First-principles data

Formula & Space group & Case & Theory & Result \\
\hline
monoclinic Ti$_3$Al$_7$ & #12 & - & r2SCAN, with faces that a learned potential relaxed and DFT didn't & formation energy of a 5 nm particle, from slabs that a learned potential relaxed and DFT didn't -0.230 eV per atom \\
B2 TiCo & Pm-3m & no spin & DFT-r2SCAN & volume 13 Å³ per atom \\